Formula, Space group, Case, Method, Result
CdZnGe₂As₂P₂, No. 5, "light: sun, lifetime: 1, gap: HSE06, bands: semilocal", "a photovoltaic cell's simulation (drift-diffusion, with HSE06's gap and AMSET on r²SCAN's bands)", solar cell efficiency 18.3 %; open-circuit photovoltage under sunlight 0.70 V; short-circuit current density J_sc normalized to solar irradiance 337 mA/W; solar cell fill factor in sunlight 77 %
CdAlSbSe, No. 160, -, "a photovoltaic cell's simulation (drift-diffusion, with HSE06's gap and AMSET on r²SCAN's bands)", solar cell efficiency 11.6 %; solar cell fill factor in sunlight 68 %; short-circuit current density J_sc normalized to solar irradiance 397 mA/W; open-circuit photovoltage under sunlight 0.43 V